Computed values

RuPdCo2Ge4 [Pm] was studied in PET-OMat-S (machine-learned potential), where its lowest Γ-point phonon frequency excluding acoustic modes (imaginary reported as negative) equals 93.20 1/cm.